Simulation summary

Compound	Symmetry	System	Theory	Remark	Result
lanthanum iron silicide (LaFe2Si)	R3m, rhombohedral	(11-20) face, 7.8 Å thick	mBEEF	doubtful	work function 3.71 eV
barium iron zinc oxide (Ba3Fe2ZnO9)	P-3m1, trigonal	Sr dopant on a Ba site (Sr_Ba) (site 1 of 2), 1 in every 6 substituted	r2SCAN meta-GGA	-	density of states within about 0.4 eV of the Fermi level 0.256 states/eV per atom; spin polarisation near the Fermi level -29.07 %; net spin moment of the cell 12.49 μB; largest spin moment on one atom 2.692 μB
high-pressure δ-O5V2	-	Rh dopant on a vanadium site (Rh_V), 1 in every 8 substituted	r2SCAN meta-GGA	-	substitution energy 6.95 eV
Ga2Al3As5	Cm	-	r2SCAN meta-GGA	doubtful	mean electron effective mass 0.34 electron masses
TeOSe	P21/m	-	r2SCAN+D3(BJ)	-	lattice constant a 4.284 Å; lattice constant b 3.701 Å; lattice constant c 7.876 Å
Sr2CaWN4	Pmn21	neutral Sr-on-Ca antisite, 32-atom cell	HISS	-	computed widest gap near the Fermi level 3.647 eV; computed gap between filled and empty levels 3.647 eV
scandium niobium boride (Sc2NbB6)	P6/mmm, hexagonal	C dopant on a B site (C_B), 16.7% C doping	WC	doubtful: the average over energy may be far from the value at the Fermi level itself, and can even change the other way	density of states within about 0.4 eV of the Fermi level 0.137 states/eV per atom
GeSi5	P21/m	(010) surface, 3.9 Å film, hydrogen-capped	HSE03	-	computed smallest direct gap 2.677 eV
Fe2Co2Ge	R-3m	(0001) surface, 8.2 Å film	r2SCAN meta-GGA	-	work function 3.98 eV
2H-AlN	-	Cl dopant on a N site (Cl_N), 1 in every 36 substituted	r2SCAN+D3(BJ)-ATM	-	substitution energy 8.60 eV
InBi	P4/nmm	Mg substituting for In, 1 in 16	HSE06 hybrid DFT	doubtful: it includes the strain energy of another functional's geometry	substitution energy -0.30 eV
Ti-W-Mn compound TiWMn4	F-43m, cubic	neutral H at an interstitial site (H_i), 24 atoms/cell	r2SCAN meta-GGA	-	density of states within about 0.4 eV of the Fermi level 1.254 states/eV per atom
ordered Zr0.5Ti0.5As(11-20)	R3m, rhombohedral	3.7 Å thick	BLYP	-	computed band gap 0.00 eV
F2OSn2	C2/m, monoclinic	neutral vacancy on the Sn sublattice (V_Sn) (3-fold site), 30-site supercell, all Δμ = 0 relative to the elemental phases	HSE06 hybrid DFT	doubtful: it includes the strain energy of another functional's geometry	formation energy 2.62 eV
potassium calcium bromide (K2CaBr4)	C2/m, monoclinic	(100) face, 12.2 Å thick	DFT-LDA	-	ionization potential 6.23 eV
Sc-Rh-In-Sn compound Sc3RhIn3Sn2	P-62m, hexagonal	(10-10) face, 12.7 Å thick	HSE06 hybrid DFT	-	density of states within about 0.2 eV of the Fermi level 0.358 states/eV per atom
NaMg2AlSeS3	Cm	-	r2SCAN meta-GGA	-	bulk modulus 48 GPa
Au-Sn-Bi compound Au3Sn2Bi2	C2/m, monoclinic	As dopant on a Bi site (As_Bi), 25% As doping	DFT-LDA	-	density of states within about 0.4 eV of the Fermi level 0.424 states/eV per atom
Mn-Cu-Au-Ga compound Mn12Cu11AuGa12	P-62m, hexagonal	-	PBEsol+DMFT	-	largest lasting moment of a d shell in the paramagnet 3.114 μB; largest instantaneous moment of a d shell 3.359 μB
ordered AlP0.5Sb0.5	Pmn21, orthorhombic	-	PET-OMAD-S (machine-learned potential)	-	volume 24.3 Å³ per atom
Ba-Ag-Zn compound BaAg2Zn2	I4/mmm, tetragonal	Ga dopant on a Zn site (Ga_Zn), 1 in every 10 substituted	r2SCAN meta-GGA	-	substitution energy -0.27 eV
Mg-Sn compound MgSn3	I4/mmm, tetragonal	Ga dopant on a Sn site (Ga_Sn) (site 2 of 2), 1 in every 24 substituted	HSE06 hybrid DFT	-	substitution energy -0.15 eV
Ag-Cu compound Ag4Cu	I4/m, tetragonal	(100) face, 9.5 Å thick	MEAM (force field)	-	surface energy 1.02 J/m²
Ba2GaTe4	P21/m	P substituting for Te (site 2 of 3), 1 in 16	DFT (PBEsol)	doubtful: the k-mesh, or the interpolation on it, may be too coarse	density of states within about 0.4 eV of the Fermi level 0.327 states/eV per atom